Within DFT-PBEsol, Hf3Zn2In (P4/mmm) is found to have a resistivity ρ at 300 K of 27 uOhm cm.